Simulation summary

| crystal | symmetry | case | method | work function [eV] |
|---|---|---|---|---|
| Pd4Au3Sn | I4/mmm | (100) surface, 4.2 Å film | HSE12s | 4.82 |
| (110) orthorhombic SnAuCa$_{4}$N$_{2}$ surface | Amm2, orthorhombic | 7.1 Å thin film | PBEsol | 3.37 |